Calculated properties

Formula  Space group  Case  Functional  Result
(010)-oriented Rb2CaBr4 surface  C2/m  t_film = 10.8 Å  DFT (PBEsol)  electron affinity χ 2.19 eV
KI2  C2/m  -  DFT (r2SCAN)  average electron effective mass 0.82 m_e